BaPbSn2O6 in Amm2, under biaxial strain of +1% in the (001) plane by r²SCAN → volume 14.2 Å³/atom
Pt2Ti3Si4 in P3m1 by r2SCAN+rVV10 → density of states within about 0.2 eV of the Fermi level 0.813 states/eV per atom
CoFe7 in Fm-3m by PBEsol (remark: doubtful) → volume 10.0 Å³/atom
La3PdGa5 in P-62m by PET-OMat-S (machine-learned potential) → energy of formation -0.68 eV/atom
Mo6Ru7 in R-3m, using the Mo6Co7 cell parameters by optB88-vdW → density of states within about 0.4 eV of the Fermi level 0.927 states/eV per atom
Cu2CdSiS2Se2 in C2 by HSE06 → calculated smallest direct gap 1.885 eV, hole mass (harmonic mean over directions) 0.470 m_e
BaHfAs2O8 in C2/m by r²SCAN (remark: doubtful) → hole mass (harmonic mean over directions) 3.458 m_e
NbCu2 in Fd-3m by HSE06 → volume 13.9 Å³/atom
ScRhCoGe in F-43m, under an applied pressure of 15 GPa by r²SCAN → density of states within about 0.2 eV of the Fermi level 0.276 states/eV per atom, mean Fermi velocity 5.234 10⁵ m/s, spin polarisation near the Fermi level 87.05 %, largest spin moment on one atom 1.129 μB
Cr3Au in Pm-3n, using the V3Au cell parameters by PET-OMat-S (machine-learned potential) → bulk modulus 175 GPa
FeOI in P2/c by AK13 → largest spin moment on one atom 3.882 μB
SrLa2SnO6 in R3 by PBEsol → calculated smallest direct gap 3.770 eV
TiBr2I2 in Cmmm by r2SCAN+D3(BJ) → hole mass (harmonic mean over directions) 1.243 m_e
NiIr5 in Cmmm, +2% biaxial strain in the (001) plane by r²SCAN → lattice constant a 3.891 Å, lattice constant b 11.67 Å, lattice constant c 3.716 Å, density 20.06 g/cm³, mean distance to the nearest neighbour 2.668 Å, shortest distance from Ir to its first shell of neighbours 2.654 Å
Co4Ni in Immm, under biaxial strain of +2% in the (100) plane by MS-B86bl → calculated band gap 0.00 eV
InAsS in C2/m by PBEsol+D3(BJ) → hole mass (harmonic mean over directions) 0.906 m_e
SnGe11Si2 in R3m, at 4 GPa by HSE06 → calculated band gap 0.52 eV
WIr5Pd2 in Fmmm, using the WPt5Pd2 cell parameters by LDA → calculated band gap 0.00 eV
orthorhombic silicon(IV) selenide in Ibam by LDA → lowest optical phonon at the zone centre (negative if imaginary) 49.27 cm⁻¹
CdSiN2 in I-42d, under biaxial strain of +2.4% in the (001) plane, other dimensions fixed by PBEsol → hole mass (harmonic mean over directions) 1.028 m_e, energy relative to the unstrained cell 16.55 meV/atom, mean in-plane stress, positive in tension 9.060 GPa
RuCoPbO6 in P312, -0.75% uniaxial strain along [0001] by PBEsol → volume 12.0 Å³/atom
Be4CdSe5 in P3m1 by HSE06 → energy of formation -0.81 eV/atom
K3TeO3F3 in R3, under biaxial strain of -3% in the (0001) plane by PBEsol → volume 16.9 Å³/atom
C7H11NO5 in P-1, -1% uniaxial deformation along [010] by r2SCAN+D3(BJ) (remark: doubtful) → mean electron mass 7.19 m_e